First-principles data

Task: estimate the LDA result for CoAgTe<sub>4</sub> in P2/m (under 1.5 GPa).
Answer: mean density of states in a window of roughly ±0.2 eV centred on E<sub>F</sub> 0.510 states/eV per atom

Q: What does r2SCAN+SOC give for PbSn in R-3m (-2% [1-100] uniaxial strain)?
A: The mean density of states in a window of roughly ±0.2 eV centred on E<sub>F</sub> is 0.138 states/eV per atom.

Q: What does SCAN+rVV10 give for Ni<sub>2</sub>AgZn in Fm-3m (under 16 GPa)?
A: The mean density of states in a window of roughly ±0.2 eV centred on E<sub>F</sub> is 0.275 states/eV per atom.

Task: estimate the r²SCAN result for La2Pt4ZnAg3 in C222 (-1% biaxial strain in the (100) plane).
Answer: mean density of states in a window of roughly ±0.2 eV centred on E<sub>F</sub> 0.342 states/eV per atom, ΔE vs. the undeformed cell 2.229 meV atom⁻¹ and half-trace of the in-plane stress tensor (compression negative) -1.730 GPa

Q: What does PBEsol give for BeCuAgGeTe<sub>4</sub> in I-4?
A: The mean density of states in a window of roughly ±0.2 eV centred on E<sub>F</sub> is 0.226 states/eV per atom.

Task: estimate the WC result for RhPtAl<sub>2</sub> in Cmmm.
Answer: mean density of states in a window of roughly ±0.2 eV centred on E<sub>F</sub> 0.311 states/eV per atom and average v<sub>F</sub> 7.432 10⁵ m/s

Task: estimate the HSE06 result for HfZr3Pd2 in P4mm (at 2 GPa).
Answer: mean density of states in a window of roughly ±0.2 eV centred on E<sub>F</sub> 0.509 states/eV per atom

Q: What does r2SCAN+rVV10 give for LaIr<sub>2</sub>P<sub>2</sub> in I4/mmm (under 6 GPa)?
A: The mean density of states in a window of roughly ±0.2 eV centred on E<sub>F</sub> is 0.484 states/eV per atom.

Task: estimate the r²SCAN result for MgAg2Al2 in C2/m (at 1.5 GPa).
Answer: mean density of states in a window of roughly ±0.2 eV centred on E<sub>F</sub> 0.244 states/eV per atom

Q: What does r²SCAN give for molybdenum diarsenide (MoAs<sub>2</sub>) in C2/m (+1.5% [001] uniaxial strain)?
A: The mean density of states in a window of roughly ±0.2 eV centred on E<sub>F</sub> is 0.297 states/eV per atom, the ΔE vs. the undeformed cell is 2.377 meV atom⁻¹ and the uniaxial tensile stress (negative in compression) is 3.214 GPa.

Q: What does HSEsol give for Mg<sub>3</sub>TaPd<sub>4</sub> in P4/mmm (at the lattice parameters of Mg<sub>3</sub>HfPd<sub>4</sub>)?
A: The mean density of states in a window of roughly ±0.2 eV centred on E<sub>F</sub> is 0.520 states/eV per atom.

Task: estimate the LDA result for Ti<sub>3</sub>Al<sub>2</sub> in R-3m.
Answer: mean density of states in a window of roughly ±0.2 eV centred on E<sub>F</sub> 1.035 states/eV per atom and highest spin moment of any atom 0.000 μB